DFT results

DFT-PBEsol predicts that the band of the Mo-O stretch of O bonded to Ga and Mo (the higher in wavenumber of 2 such; one mode per cell) at the reacting site after the step O-MoO2Cl* + H2O → O-MoO2(OH)* + HCl (earlier: MoO2Cl2 binds at O-H and loses Cl as HCl) on amorphous InGaZnO4 surface with 6.9 OH groups per nm² (1.2 nm² cell) (remark: not checked against measurements; one small patch, and a learned potential made the glass; the product may have lower forms) has an IR band intensity per simulation cell (electric field along the surface normal) of 56 km/mol.